formula	symmetry	functional	remark	Pugh ratio (K/G)	longitudinal sound velocity vL [km/s]	sound velocity vT (shear mode) [km/s]	mean sound velocity vm [km/s]	characteristic Debye temperature Θ [K]	minimum lattice thermal conductivity [W m⁻¹ K⁻¹]
monoclinic Ba5Sr7	C2/m, No. 12	r2SCAN meta-GGA	metallic, and in good metals electrons carry most of the heat	1.72	2.42	1.38	1.54	117	0.19
Sc12Pd6Bi	Im-3	r2SCAN meta-GGA	metallic, and in good metals electrons carry most of the heat	3.15	4.49	2.12	2.39	256	0.63